Computed values

PBE0-D3(BJ)//ωB97X-D3(BJ) run on gas-phase dissociative electron attachment e⁻ + AlMe2(CH2Ph) → AlMe(CH2Ph) + CH3⁻ (remark: not checked against measurements) finished: thermodynamic threshold energy at 0 K = 3.46 eV
r2SCAN+rVV10 run on one Cd atom on free-standing graphene with a six-atom hole (one ring) whose 6 rim atoms are replaced by N (remark: this method missed its lab check) finished: binding energy at the most stable site, relative to the free atom (positive = bound) = 1.87 eV, E_f at the lowest-energy site (μ_Cd = bulk Cd) = -0.54 eV, energy of the lowest-energy site referenced to the adatom on the pristine sheet = -1.69 eV
PW6B95-D3(BJ)//ωB97X-D3(BJ) run on gas-phase reaction Si(CH3)3(OCH3) + Si(OH)(NH2)3 → Si(CH3)3(OSi(NH2)3) + CH3OH, second reactant: a molecular model of a silanol on nitride; surface modeled: silicon nitride (remark: not checked against measurements) finished: enthalpy of activation at 298 K (singlet pathway, from separated reactants) = 105.2 kJ mol⁻¹
r2SCAN+rVV10 run on β-Si3N4(0001) with surface densities of 6.0 nm⁻² for NH2 and 6.0 nm⁻² for NH, band of the antisymmetric N-H stretch of weakly hydrogen-bonded NH2 bonded to Si (one mode per cell) at the reacting site after the step N-MoCl4* + NH3 → N-MoCl3(NH2)* + HCl (earlier: MoCl5 binds at N-H and loses Cl as HCl; one surface proton had also moved), 1.5 nm² cell (remark: the product may have lower forms) finished: average length of the stretching bonds = 1.013 angstrom, interatomic force constant along the bond axis, from the Cartesian Hessian = 41.3 eV/Å², d(H···N) = 2.22 angstrom
r2SCAN with semicore states run on a-InGaZnO4 obtained at a quenching rate of 3 K ps⁻¹, Zn atom (bonded to 5 O at 1.95 to 2.38 Å), defect-free, quenched sample 2 (remark: such values missed their lab check; a learned potential made the glass) finished: ⁶⁷Zn quadrupole coupling constant (C_Q) = -27.7 MHz
DD-RSH-CAM run on rutile (TiO2), substitutional chromium on the titanium site (remark: this method missed its lab check on levels) finished: luminescence band width at 300 K for capture of an electron by the defect with charge 0 = 0.72 eV
DFT-HSE06 run on Gd-Ta co-doped m-Hf0.5Zr0.5O2 (P21/c), 3.12 cat% Gd and 3.12 cat% Ta, stress-free, one quasi-random Hf15Zr15GdTaO64 cell (remark: not checked against measurements) finished: ⟨ε_∞⟩ = 4.40
r2SCAN + Boltzmann transport with a constant mean free path run on hexagonal SrNi2Ge in P6_3/mmc, r2SCAN structure (remark: not checked against measurements) finished: orbital MR (B ⊥ I, Bλ = 100 T nm, three-axis average) = 0.99 %, orbital MR (B ⊥ I, Bλ = 1000 T nm, three-axis average) = 18 %, longitudinal orbital MR (three-axis average, field × mean free path = 100 T nm) = 0.43 %, longitudinal orbital MR (three-axis average, field × mean free path = 1000 T nm) = 3.9 %
HISS + one-dimensional multiphonon theory with HSE06 coupling run on sapphire (Al2O3), substitutional sulfur on the oxygen site, net spin 1 μB at charge +1 and 0 μB at charge 0 (remark: one charge is never the lowest (negative U); such values missed their lab check badly, and real capture can be far faster) finished: σ_p(T = 300 K) for direct multiphonon capture of a hole at a defect of charge 0 = 5.3e-17 cm²
PBEsol + Landauer transport run on P at the Σ3 (112)[1-10] symmetric tilt grain boundary in fcc Cu, substituting for Cu, 1.6 solute atoms per nm² (remark: the same calculation in r2SCAN missed its lab check on pure metals' clean boundaries; may not be converged) finished: change in specific resistance relative to the clean grain boundary = 0.158 fΩ m², area-specific resistance = 0.262 fΩ m², average probability of electron reflection = 22.8 %, area-normalized Landauer conductance = 0.8704 ×10¹⁵ S/m²
DFT-PBEsol run on cubic MgO in Fm-3m, substitutional hafnium on the magnesium site, charge +2 finished: d(Hf–O) for the 6 closest O atoms = 2.07 angstrom, Hf–O bond-stretching force constant (6 nearest O neighbours) = 6.8 eV/Å²
PBE0-D3(BJ)/SMD//B3LYP-D4 run on HF-mediated Si–N bond breaking with H3O⁺ participation in the Si(NHSiH3)F2-NHSiH3 cluster model of SiN_x in aqueous media, 3 further explicit waters, etchant at 1 mol/L, its parts already together, associative path (remark: this method missed its lab check) finished: relative Gibbs energy of TS5 (H transfer, 25 °C, separated reactants = 0) = -53.8 kJ mol⁻¹, Gibbs free energy at 25 °C of adduct intermediate Int5 referenced to the infinitely separated reactants = -57.5 kJ mol⁻¹, Gibbs free energy of TS6 (Si-N bond cleavage) relative to the separated reactants at 25 °C = -10.2 kJ mol⁻¹, ΔG_PC relative to isolated reactants (T = 25 °C) = -69.2 kJ mol⁻¹
HSE06 on r2SCAN+rVV10 geometries run on NaNbO3 with the defect pyrochlore structure, stress-free, space group Fd-3m (remark: not checked against measurements; the defect-pyrochlore cell is probably only metastable; the defect-pyrochlore cell's phonons weren't tested) finished: computed energy gap = 4.14 eV
LC-ωPBE-D3(BJ)/SMD//B3LYP-D4 run on aqueous cleavage of the Si-O bond of Si(CH2Cl)(OH)2-OSiH3 (a cluster model of a low-k film or a silane's monolayer) by acid hydrolysis with H3O⁺, 3 further explicit waters, etchant at 1 mol/L, associative path (remark: this method missed its lab check; probably too high, as the hydronium must stay beside the bond) finished: maximum Gibbs energy rise from the reactants or any minimum to a later transition state at 25 °C = 93.6 kJ mol⁻¹, lg(k/s⁻¹) per bond from Eyring theory at 25 °C and c(etchant) = 1 mol/L = -3.6
DFT-r2SCAN run on monoclinic HfO2 in P2_1/c, substitutional carbon on the oxygen site next to substitutional silicon on the hafnium site, charge -2, on the O site with 4 Hf at 2.14 to 2.25 Å, atom: Si with 3 O at 1.67 to 1.80 Å and 1 C at 1.84 Å, part of the defect finished: ground-state q_Bader(Si) = 2.95 e
DFT-PBEsol run on isolated Ru adatom on Ti(0001) under 3% biaxial compressive strain (remark: the clean slab's structure differs between functionals) finished: nearest-neighbour distance to Ti at the preferred adsorption site = 2.32 angstrom, height above the topmost atom of the clean surface at the most stable adsorption site = 1.18 angstrom, magnitude of the adatom's Hirshfeld magnetic moment (spin only) at the lowest-energy site = 0.00 Bohr magnetons
a collision-limit estimate on ωB97M(2)//PBE0-D3(BJ) run on gas-phase reaction TeH(NMe2) → TeH + NMe2 (remark: not checked against measurements; spin-orbit coupling is treated only roughly) finished: log10 k_∞ (s⁻¹), upper bound, 200 °C = -1.2, log10 k_∞ (s⁻¹), upper bound, 300 °C = 2.1, log10 k_∞ (s⁻¹), upper bound, 400 °C = 4.4
DFT-r2SCAN run on α-quartz SiO2 in P3_221, substitutional arsenic on the silicon site next to substitutional carbon on the oxygen site, charge 0, C1 symmetry, local vibrational mode: the 2nd highest of 2, an asymmetric Si-C-As stretch, in a phonon gap (remark: its lab check passed, but had no case like this; may lie within the host's longitudinal optical band) finished: harmonic vibrational wavenumber = 910 cm^-1, harmonic vibrational wavenumber after ¹²C → ¹³C isotopic substitution of the defect's C = 886 cm^-1, harmonic wavenumber for ²⁸Si → ³⁰Si substitution at a site 1.85 Å from the C atom of the defect = 907 cm^-1
DFT-PBEsol run on diamond-cubic Ge in Fd-3m, Cr migration by the interstitial mechanism, path: the lowest for long-range travel, charge +1 (remark: the same calculation in r2SCAN missed its lab check) finished: activation volume for migration (positive when the barrier increases with pressure) = 6.3 Å3, slope of migration energy vs. tensile biaxial strain in the (001) plane = -31 meV/%, smallest signed change in migration barrier per unit tensile strain over all orientations, uniaxial stress along [110] = -17 meV/%, largest (most positive) strain coefficient of the migration energy among orientations, under uniaxial tension along [110] = -12 meV/%
harmonic transition-state theory on optB88-vdW//rev-vdW-DF2 run on elementary step Mo(NH)(PF3)* → Mo(NH)* + PF3* on the Mo/N termination of β-Mo2N(001) (remark: the same calculation in rev-vdW-DF2 missed its lab check on barriers; the program warned about an electronic state; an earlier saddle may be higher; no saddle was found on the path; further bonds break past the saddle) finished: log10(k_rev/s⁻¹) at 300 °C, per site at unit coverages = 10.7
DFT-r2SCAN run on Si3Ge (P-4m2) at a substitutional As doping level of 1.5×10²¹/cm³ (4.17% of Si positions), ordered alloy, periodic array of neutral dopants, site beside 2 Si and 2 Ge, at the undoped r2SCAN lattice, a competing form, moved to the site beside 4 Si, site symmetry -42m (remark: not checked against measurements) finished: energy relative to the preferred form with site symmetry mm2 = 0.06 eV, mean NN distance d_NN of As = 2.430 angstrom, deviation of the arsenic position from the ideal site = 0.00 angstrom
RPBE on rescaled r2SCAN geometries run on hexagonal Os in P6_3/mmc, freestanding 3.02 nm (0001) film, 14 atomic layers, 300 K, current along [1-100] (remark: not checked against measurements) finished: ballistic electrical conductance per unit transverse length = 47.0 G₀/nm, G_ballistic/A = 1.19 ×10¹⁵ S/m², specific ballistic conductance (G/A) divided by its bulk value = 1.07, conductivity normalised by its bulk value at the same constant τ = 0.974
CCSD(T)//PBE0-D3(BJ) run on gas-phase reaction Ir(Me-amd)(CO)2 + NH3 → Ir(NH2)(CO)2 + HMe-amd, Me-amd: N,N'-dimethylacetamidinato (remark: not checked against measurements; the saddle lies below the separated products; the reactants first form a complex; the barrier from the reactants' complex may be much higher) finished: single-step enthalpy of the transition state relative to separated reactants at 298 K = -14.8 kJ mol⁻¹
RPBE//r2SCAN+rVV10 run on clean (110) surface of molybdenum, (1-ethyl-1,4-cyclohexadiene)(ethylbenzene)ruthenium adsorbed, 1.12 nm² cell (remark: not checked against measurements; crowded by its periodic images; the adsorbed molecule has a nearly broken bond) finished: molecular ΔE_ads (negative for binding) = -0.79 eV